Within r2SCAN meta-GGA, Ca3Al2As4 (Pnnm) is found to have an electron mass (along c) of 0.13 m_e, an electron mass (along b) of 1.4 m_e and an electron mass (along a) of 1.8 m_e.
Within r²SCAN+rVV10, C7H10S2 (Fdd2) is found to have an electron mass (along b) of 2.5 m_e, an electron mass (along a) of 5.3 m_e and an electron mass (along c) of 7.8 m_e.
Within r²SCAN+rVV10, In2SnTe (I-42d) is found to have an electron mass (in the ab plane) of 0.020 m_e and an electron mass (along c) of 0.018 m_e.
YMgB5O10 (P21/c) was studied in r2SCAN meta-GGA, where its electron mass (along c) equals 1.5 m_e, its electron mass (along b) equals 1.6 m_e and its electron mass (normal to the bc plane) equals 3.0 m_e.
Cs3BaMg2F9 (P-3m1) was studied in r2SCAN meta-GGA, where its electron mass (in the ab plane) equals 0.48 m_e and its electron mass (along c) equals 0.51 m_e.
Ba5SiSb2 (Pnma) was studied in r²SCAN+rVV10, where its electron mass (along b) equals 0.71 m_e, its electron mass (along a) equals 0.88 m_e and its electron mass (along c) equals 0.99 m_e.
Within r2SCAN meta-GGA, Na3Rh2VS6 (C2/m) is found to have an electron mass (normal to the ab plane) of 2.2 m_e, an electron mass (along b) of 4.0 m_e and an electron mass (along a) of 4.5 m_e.
Li2TlSbBr6 (R-3) was studied in r²SCAN+rVV10, where its electron mass (in the ab plane) equals 0.87 m_e and its electron mass (along c) equals 0.66 m_e.